First-principles data

Ti at the Σ5 symmetric tilt GB in bcc Mo with boundary plane (310) and tilt axis [001] (solute coverage of 1.27 nm⁻²) was studied in RPBE (remark: the same calculation in r2SCAN missed its lab check; the solute's site lies off the boundary plane), where its E_seg at the most stable site (reference: most stable site in bulk Mo, negative = bound) equals 0.12 eV.